Simulation summary

Compound, Symmetry, Case, Theory, Remark, Result
[VF₄(H₂O)₂]⁰(aq), -, spin-1/2 octahedral complex, ωB97M-V/SMD//B3LYP-D4 with no outer waters, -, lowest Wiberg bond order from V to F 0.73; highest Wiberg bond order from V to F 0.79; Wiberg bond order from V to water 0.27
wet-etch step in which aqueous H₂F₃⁻ cleaves the Ge-H bond of the Ge cluster model GeH(GeH₃)₂-H, -, "with 3 extra water molecules treated explicitly, 1 mol L⁻¹ etchant, direct pathway involving no adduct", LC-ωPBE-D3(BJ)/SMD//B3LYP-D4, this method missed its lab check, "Gibbs energy of the reactant complex relative to the separated reactants (25 °C) 28.2 kJ/mol; Gibbs energy of the transition state relative to the separated reactants (Ge-F forms, Ge-H breaks and H transfer, 25 °C) 141.5 kJ/mol; Gibbs energy of the product complex relative to the separated reactants (25 °C) 29.0 kJ/mol"
H⁺ fragment ion production via e⁻ + GaHI → GaI + H⁺ + 2e⁻ in the gas phase, -, -, r2SCAN-D4//ωB97X-D3(BJ), not checked against measurements, thermochemical threshold energy at 0 K 14.82 eV
the gas-phase dissociative electron attachment e⁻ + ZrCp(NMe2)3 → Zr(NMe2)3⁻ + Cp, -, -, ωB97M-V//ωB97X-D3(BJ), not checked against measurements, thermochemical threshold energy at 0 K 4.12 eV
Si₂Ti, "Cmcm, #63", 0.2 at.% Si-rich, r2SCAN + transition-state theory with r2SCAN vibrations, this method missed its lab check on diffusion in compounds; leaves out a mechanism that could be faster; a lower path may exist, Arrhenius activation energy at 300 °C of the net-transport (not tracer) diffusivity of Ti (along c) 3.77 eV; log10 of the net-transport (not tracer) diffusivity of Ti in cm²/s at 100 °C (along c) -51.4; log10 of the net-transport (not tracer) diffusivity of Ti in cm²/s at 300 °C (along c) -33.6; log10 of the net-transport (not tracer) diffusivity of Ti in cm²/s at 400 °C (along c) -28.7; prefactor of the net-transport (not tracer) diffusivity of Ti (along c) 0.4 cm²/s; activation volume of the net-transport (not tracer) diffusivity of Ti (along c) 1.22 atomic volumes
amorphous In-Ga-Zn oxide (In:Ga:Zn = 1:1:4), -, "O atom (bonded to 4 Zn; 2.66 Å from the defect) at an O vacancy holding one H (charge -1; as H on metal; the missing O was bonded to 4 Zn; nearest metals Zn at 1.9 Å, Zn at 2.1 Å, Zn at 2.1 Å, Zn at 2.8 Å and Zn at 3.0 Å)", r2SCAN, "not checked against measurements; a learned potential made the glass; it may ionize in a larger cell; metals trap two of the electrons, and in HSE06 such forms are almost never as stable as charge +1; without the cell's charged background, about 0.2 eV higher per unit of positive charge; with the core hole its sign may differ", initial-state O 1s binding-energy shift (relative to its element's mean in the defect-free film) 0.24 eV; initial-state O 1s binding-energy shift (relative to the same atom without the defect) -0.01 eV
clean Mo(110) surface, -, "surface Mo atom (bonded to 10 Mo, and to P of the adsorbate; 0.1 Å above the adsorbate-free surface's top heavy atom) beside reacted PH3 (split into P (on Mo) and 3 × H (on Mo)), adsorption density 0.89 nm⁻²", RPBE ΔSCF on r2SCAN+rVV10 geometries, "its lab check passed, but had no case like this; other products may be lower", "core-level Mo 3d5/2 binding energy (from the Fermi level, calibrated to one measured line) 227.77 eV; core-level Mo 3d5/2 binding-energy shift (relative to the substrate's own line) -0.13 eV"
acid hydrolysis of the Ga–P bond in the GaP cluster model Ga(OH)₂(H₂O)-PH₂ by aqueous H₃O⁺, -, "1 further explicit water, etchant at 1 mol/L, hydrolysis", ωB97M-V/C-PCM//B3LYP-D4, "this method missed its lab check; in ωB97M-V/SMD it lies below a neighboring minimum, so is no barrier from that side; includes the metal's uptake of water; the metal may hold too few waters; with so few waters the separated reactants lie too high, so the etchant seems too reactive", "Gibbs energy of the second transition state relative to the separated reactants (Ga-P breaks, 25 °C) -16.0 kJ/mol"
sapphire (Al₂O₃), -, "C interstitial, total magnetic moment 0 μB for q = 0 and 1 μB for q = -1", r2SCAN + one-dimensional multiphonon theory with HSE06 coupling, "a lower electronic state was found; depends on where the coupling is taken; such values missed their lab check badly, and real capture can be far faster", direct multiphonon capture cross-section at 300 K (electron capture at charge 0) 3.4e-18 cm²
M-phase (P21/c) Hf₀.₅Zr₀.₅O₂ (011) film with 8 layers of metal ions and vacuum on both sides, -, "alternating Hf and Zr planes, 1 O per surface per 38 Å² cell replaced by 2 F each", r2SCAN+rVV10, not checked against measurements, spacing between cation layers 7 and 8 (counted from the face with the higher vacuum level) 1.425 Å
O2 adsorbed on bare Ru(0001), -, "coverage 0.99 per nm², reacted: split into 2 × O (on Ru), 1 O-O bond opened", vdW-DF2, the same calculation in r2SCAN+rVV10 missed its lab check; other products may be lower, reactive adsorption energy from the gas (negative if exothermic) -5.58 eV
zinc-blende AlP, "F-43m, #216", "Cu interstitial, +1 charge state, 1 × 10²⁰ defects per cm³, excluding phonon scattering by free carriers", HSE06 (partly with r2SCAN force constants) + T-matrix and Boltzmann transport, the same calculation in r2SCAN missed its lab check on dopants that give free carriers; the defect's scattering is probably a little low, "lattice thermal conductivity at 300 K (with only the defect's force-constant change, as if it had no mass) 84.1 W/(m K)"